Computed values

Compound, Method, Remark, 0 K thermochemical threshold energy [eV]
gas-phase dissociative electron attachment e⁻ + InMe2(StBu) → InMe2⁻ + StBu, B2GP-PLYP-D3(BJ)//ωB97X-D3(BJ), not checked against measurements, 1.99